Simulation summary

Crystal	Space group	Theory	Bulk modulus [GPa]
monoclinic CsReF₅	C2/m, monoclinic	DFT (r2SCAN)	27
tetragonal Zr₂Zn	I4/mmm, tetragonal	DFT (PBE)	98